Computed values

Ag2CuPSe4 (I-4) by PET-MAD-S 1.6 (machine-learned potential) (remark: without LO-TO splitting) => top optical phonon 355 cm-1
Na<sub>2</sub>SnMg<sub>2</sub>Te<sub>4</sub> (C2/m) by r²SCAN => mean electron mass 0.52 m_e